Calculated properties

formula	symmetry	functional	E_mix (ref. In₂GaAlSb₄ and In₂GaAlAs₄, both Cm) [meV per atom]
ordered In₀.₅Ga₀.₂₅Al₀.₂₅Sb₀.₅As₀.₅	Cm	PBE	17.41